tetragonal Cu2BaAs2 (space group P4/nmm, no. 129) / rMS-RPBEl / density of states N(E) averaged over approximately EF ± 0.2 eV: 0.382 states/eV per atom
tetragonal In3Mg (space group I4/mmm, no. 139), lattice parameters set to TiIn3 values / OFR2 / density of states N(E) averaged over approximately EF ± 0.2 eV: 0.366 states/eV per atom / average Fermi velocity: 13.55 10⁵ m/s
CrSn2 (space group P6222) / AM05 (remark: not the ground state) / density of states N(E) averaged over approximately EF ± 0.2 eV: 0.818 states/eV per atom / spin polarization ratio near the Fermi energy: -1.60 % / largest single-site spin moment (m_max): 3.404 Bohr magnetons
Cu3Au-type Ir3Nb, under uniaxial strain of +3% in the [111] direction / DFT (PBEsol) / density of states N(E) averaged over approximately EF ± 0.2 eV: 0.413 states/eV per atom / average Fermi velocity: 5.930 10⁵ m/s / strain energy per atom: 24.69 meV atom⁻¹ / σ_uniaxial (tensile > 0): 17.57 GPa